Simulation summary

delafossite copper indium oxide, (10-10) face, 4.8 Å thick film
functional: DFT (PBE)
specific surface energy: 1.30 J/m^2